DFT results

When rhombohedral perovskite potassium niobium oxide (biaxial ε∥ = -2%, (10-10) plane) is calculated with DFT (PBEsol), the static relative permittivity is 100.0. Measurements on unstrained KNbO3 (perovskite, Amm2) find a static permittivity of 700 (298 K).
We ran DFT (PBEsol) on tetragonal AlAs2In4P3 (I-4m2, no. 119) (remark: doubtful) and found that its static relative permittivity is 16.2.